According to DFT-PBEsol, Pd-site Sb in PdAl$_2$ (Fm$\bar{3}$m) (1 out of 16) (remark: doubtful) has a density of states within about 0.4 eV of the Fermi energy of 0.345 states/eV per atom. At the LAK level, Pd-site Au in Rh$_2$PdAl$_3$ (P4/mmm) (1 out of 4) shows a density of states within about 0.4 eV of the Fermi energy of 0.289 states/eV per atom. According to DFT-PBEsol, a neutral Ti vacancy (next to 12 Ti) in Ti$_3$Cu (P4/mmm) (32-atom supercell, Cu-rich conditions) has a formation energy of 2.91 eV. According to DFT-r2SCAN, Hf$_5$Ru$_4$Ni(1 1 0) (P4/mmm) (thickness t = 9.0 Å) has an average nearest-neighbor distance of 2.677 Å, a film thickness t from the outermost nuclear positions of 6.941 Å and a minimum distance between any two atoms of 2.570 Å. According to DFT-PBEsol, TiNbSi$_4$(1 0 0) (C2/m) (thickness t = 6.8 Å) has a density of states within about 0.2 eV of the Fermi energy of 0.544 states/eV per atom. According to DFT-r2SCAN, Ta$_2$Co$_3$Si(10$\bar{1}$0) (P6$_3$/mmc) (thickness t = 8.3 Å) has an average nearest-neighbor distance of 2.445 Å, a film thickness t from the outermost nuclear positions of 7.014 Å and a minimum distance between any two atoms of 2.310 Å. According to TASK, La3Ru (Pnma) has a density of states within about 0.4 eV of the Fermi energy of 0.921 states/eV per atom. At the r2SCAN+D3(BJ) level, Ti$_5$IrGa$_2$(1 0 0) (I4/mmm) (thickness t = 11.3 Å) shows an E$_{vac}$ − E$_F$ of 4.58 eV.